Simulation summary

Compound & Space group & Method & Bulk modulus B [GPa] \\
\hline
BeCu$_{2}$Br$_{4}$ & I$\bar{4}$2m & PET-OMAD-S (machine-learned potential) & 29 \\
Sr$_{2}$PtZn & R3m & GGA-PBEsol & 27 \\
Cd$_{2}$AlNO$_{2}$ & Cmc2$_{1}$ & SevenNet-l3i5 (machine-learned potential) & 119 \\
MgBeZnTe$_{3}$ & P3m1 & PET-MAD-S 1.6 (machine-learned potential) & 44 \\
ZrMoN & P4/nmm & GGA-PBEsol & 263 \\
ordered ZnSe$_{0.125}$Te$_{0.875}$ & P3m1 & GGA-PBEsol & 51 \\
Co$_{2}$GaGe & Fm$\bar{3}$m & MACE-MPA-0 (machine-learned potential) & 187 \\
ordered Cd$_{0.25}$Zn$_{0.75}$O & R$\bar{3}$m & MACE-MPA-0+D3(BJ) (machine-learned potential) & 173 \\